WC run on Zr2AuAl2 in P4/mbm, (100) surface, 19.7 Å film finished: density of states within about 0.2 eV of the Fermi level = 0.521 states/eV per atom
HSE06 run on TaW2Mo4 in Cm, (010) surface, 4.7 Å film finished: density of states within about 0.2 eV of the Fermi level = 0.692 states/eV per atom
PBEsol run on (110) zircon-type NdCrO₄ surface, 5.1 Å thick film finished: density of states within about 0.2 eV of the Fermi level = 0.909 states/eV per atom, spin polarisation near the Fermi level = 99.90 %, largest spin moment on one atom = 2.992 μB
vdW-DF-C09 run on (110) tetragonal WCr₄ surface in I4/m, 4.6 Å thick film finished: density of states within about 0.2 eV of the Fermi level = 1.207 states/eV per atom
PBEsol run on (11-20) rhombohedral FrRhF₆ surface in R-3, 12.0 Å thick film finished: density of states within about 0.2 eV of the Fermi level = 0.966 states/eV per atom, spin polarisation near the Fermi level = -100 %, largest spin moment on one atom = 1.042 μB
r2SCAN+SOC run on (010) orthorhombic Sc₃GeTe₂ surface in Fddd, 8.5 Å thick film finished: density of states within about 0.2 eV of the Fermi level = 0.399 states/eV per atom
MGGAC run on Ca4Al2N, (110) film, about 8 Å thick (on the ordered crystal's own axes), with Ba for the outermost Ca finished: density of states within about 0.2 eV of the Fermi level = 0.350 states/eV per atom
HSE06 run on (100) tetragonal IrB surface in P4/nmm, 12.8 Å thick film finished: density of states within about 0.2 eV of the Fermi level = 0.298 states/eV per atom
BEEF-vdW run on (010) orthorhombic Sr₂Ir₂CuSi₃ surface in Amm2, 10.5 Å thick film finished: density of states within about 0.2 eV of the Fermi level = 0.588 states/eV per atom
rVV10 run on (100) monoclinic Sr₂In₃Bi₂ surface in C2/m, 11.2 Å thick film finished: density of states within about 0.2 eV of the Fermi level = 0.528 states/eV per atom
LDA run on (100) orthorhombic SrMg₄Ga₂ surface in Cmmm, 11.3 Å thick film finished: density of states within about 0.2 eV of the Fermi level = 0.569 states/eV per atom
LDA run on TaNb8 in I4/mmm, (100) surface, 9.8 Å film finished: density of states within about 0.2 eV of the Fermi level = 0.983 states/eV per atom
PBEsol run on (11-20) trigonal AgCu₃Al₂ surface in P3m1, 8.2 Å thick film finished: density of states within about 0.2 eV of the Fermi level = 0.328 states/eV per atom
vdW-DF3-opt1 run on (11-20) trigonal MgScCu₂Ga₂ surface in P-3m1, 8.5 Å thick film finished: density of states within about 0.2 eV of the Fermi level = 0.526 states/eV per atom
PBEsol run on (11-20) hexagonal InAu₂Sb surface in P-6m2, 4.3 Å thick film (remark: doubtful) finished: density of states within about 0.2 eV of the Fermi level = 0.635 states/eV per atom
HSE06 run on (11-20) rhombohedral LaAuCu₂ surface in R3m, 4.3 Å thick film finished: density of states within about 0.2 eV of the Fermi level = 0.353 states/eV per atom